Within transition-state theory on optB88-vdW//r2SCAN+rVV10 (no better than guessing on published processes), the initial uptake of (2,4-dimethylpentadienyl)(ethylcyclopentadienyl)ruthenium after the inhibitor butanal (100 Pa; a full layer wherever it stays) on bare Ru(0001) vs. a-SiO2 (4.1 OH/nm²) (gas-phase precursor at a pressure of 10 Pa) (remark: r2SCAN+rVV10 missed its lab check on sticking probabilities; first steps on ideal surfaces, not a film's selectivity; one patch of a glass that a learned potential made; the limits are for a further step that takes 1 s or no time; the slab has a lower form; this approach missed its lab check on selectivity; uptake on Ru(0001) may be too high; uptake on SiO2 is rough) is found to have a lower bound on log10(r_uptake on Ru(0001) / r_uptake on SiO2) at 150 °C of -10.1 and an upper end of the range of log10(rate on Ru(0001) / rate on SiO2) for uptake at 150 °C of -5.8.